Calculated properties

- CrCuRbSTe₂ (No. 11): r2SCAN+rVV10 Fermi-level DOS including spin-orbit effects 0.34 per eV per atom
- Zr4SnC2Se (P-6m2): DFT (r2SCAN) Fermi-level DOS including spin-orbit effects 0.37 per eV per atom
- HfTi4N (C2/c): DFT (r2SCAN) Fermi-level DOS including spin-orbit effects 0.60 per eV per atom, cohesive energy with SOC 5.60 eV atom⁻¹
- B₃WY (No. 11): DFT (r2SCAN) Fermi-level DOS including spin-orbit effects 0.21 per eV per atom, cohesive energy with SOC 6.65 eV atom⁻¹
- Na₂Po₅ (No. 12): r2SCAN+rVV10 Fermi-level DOS including spin-orbit effects 0.49 per eV per atom
- Al₂CrIr₂PdTi₂ (No. 115): DFT (r2SCAN) Fermi-level DOS including spin-orbit effects 0.44 per eV per atom
- HfNi₄ (No. 123): DFT (r2SCAN) Fermi-level DOS including spin-orbit effects 0.45 per eV per atom, cohesive energy with SOC 5.22 eV atom⁻¹
- Pt₅Ti (No. 65): DFT (r2SCAN) Fermi-level DOS including spin-orbit effects 0.74 per eV per atom, cohesive energy with SOC 5.71 eV atom⁻¹
- Ba₂Bi₂Sn (No. 71): r2SCAN+rVV10 Fermi-level DOS including spin-orbit effects 0.52 per eV per atom
- Mn₂Te₆Tl₂V (No. 12): r2SCAN+rVV10 Fermi-level DOS including spin-orbit effects 0.46 per eV per atom
- Al₂IrPd (No. 225): DFT (r2SCAN) Fermi-level DOS including spin-orbit effects 0.40 per eV per atom
- Au₅Cu₂Pd₂ (No. 2): DFT (r2SCAN) Fermi-level DOS including spin-orbit effects 0.29 per eV per atom
- Mo₂NbTe₆ (No. 12): r2SCAN+rVV10 Fermi-level DOS including spin-orbit effects 0.05 per eV per atom
- BiO₂Tb₂ (No. 139): DFT (r2SCAN) Fermi-level DOS including spin-orbit effects 0.10 per eV per atom
- AuPbSm (No. 194): DFT (r2SCAN) Fermi-level DOS including spin-orbit effects 0.43 per eV per atom
- MgTaTi₂ (No. 123): DFT (r2SCAN) Fermi-level DOS including spin-orbit effects 1.06 per eV per atom, cohesive energy with SOC 4.52 eV atom⁻¹